Calculated properties

## Cl on O's site in amorphous InGaZnO4 of low density (4.75 g/cm³), mean over sites
HSE06 results
remark: a learned potential made the glass; not checked against measurements; the sites that gave a value needn't be typical
energy of reaction of ½Cl2 with the oxygen vacancy of charge 0 to give a filled site of charge +1 (Fermi level at the bottom of the conduction band, negative if energetically favourable): -1.72 eV
energy of reaction of ½Cl2 with the oxygen vacancy of charge +2 to give a filled site of charge +1 (Fermi level at the bottom of the conduction band, negative if energetically favourable): -2.57 eV